Calculated properties

According to GGA-PBEsol, cubic Zn2AcCa [Fm-3m] has a ΔE_f of -0.24 eV per atom. According to r²SCAN, orthorhombic ordered MgSe0.8S0.2 [Immm] has a ΔE_f of -1.50 eV per atom. According to r²SCAN, tetragonal ZnBeGe2As4 [I-4] has a ΔE_f of -0.23 eV per atom. According to r2SCAN+rVV10, Na3Sn4S8 [P2/m] has a ΔE_f of -0.77 eV per atom. According to rev-vdW-DF2, rhombohedral ZrSnB2O6 [R-3] has a ΔE_f of -2.59 eV per atom. According to r2SCAN+rVV10, orthorhombic WYN2 [Pnma] has a ΔE_f of -1.33 eV per atom. At the r²SCAN level, tetragonal Ta4SrO6 [P4/mmm] shows a ΔE_f of -2.65 eV per atom. According to r²SCAN, Au2MnAl [Fm-3m] has a ΔE_f of -0.37 eV per atom. According to HSE, kravtsovite (Ag2PdS) has a ΔE_f of -0.25 eV per atom. According to HSE06+D3, CdGa9Sb9Se [R3m] has a ΔE_f of -0.23 eV per atom. At the r²SCAN level, orthorhombic Ga3Ti10Sb3 [Fmm2] shows a ΔE_f of -0.59 eV per atom. At the HSE level, YAlN2 [Pna21] shows a ΔE_f of -1.48 eV per atom. According to HSE, tetragonal GaHg2CuS4 [I-4] has a ΔE_f of -0.48 eV per atom. According to r²SCAN, orthorhombic BaO3 [Aea2] has a ΔE_f of -1.47 eV per atom. At the r²SCAN level, tetragonal Mn2CaGe2 [I4/mmm] shows a ΔE_f of -0.52 eV per atom. At the r2SCAN+rVV10 level, orthorhombic AlSr3Sb3 [Cmce] shows a ΔE_f of -1.07 eV per atom. At the r²SCAN level, NaAlP2S6 [Fdd2] shows a ΔE_f of -0.78 eV per atom. According to r²SCAN, orthorhombic Sn2Te3 [Pnma] has a ΔE_f of -0.18 eV per atom. At the r²SCAN level, o-Mo9Se11 shows a ΔE_f of -0.56 eV per atom. At the r2SCAN+rVV10 level, orthorhombic BiIn2Ba [Cmcm] shows a ΔE_f of -0.58 eV per atom. According to r2SCAN+rVV10, pilsenite (Bi4Te3) has a ΔE_f of -0.20 eV per atom. At the r2SCAN+rVV10 level, monoclinic Gd5S7 [C2/m] shows a ΔE_f of -2.37 eV per atom. According to r2SCANh, tetragonal CdAg2SiTe4 [I-42m] has a ΔE_f of -0.26 eV per atom. According to r2SCAN+rVV10, monoclinic ordered Bi2Te0.5S2.5 [C2/m] has a ΔE_f of -0.29 eV per atom.